Computed values

[MACE-MPA-0 (machine-learned potential)] trigonal ZrTi₂N₃ (P3̄m1), neutral Zr vacancy, supercell size: 24 atoms, reference: pure elements: formation enthalpy = 2.94 eV
[PET-OMat-S (machine-learned potential)] diamond cubic Si (Fd-3m), (111) surface, 9.4 Å film, hydrogen-capped: surface formation energy with respect to the bulk and H₂ molecules = 0.065 J m-2
[GGA-PBE] CuAu-ordered GaP₀.₅As₀.₅ (P4̄m2): atomic volume = 22.2 Å^3/atom
[r²SCAN] rhombohedral Mg₅Ge (R32) (remark: doubtful): mean density of states in a window of roughly ±0.4 eV centred on EF = 0.438 states/eV per atom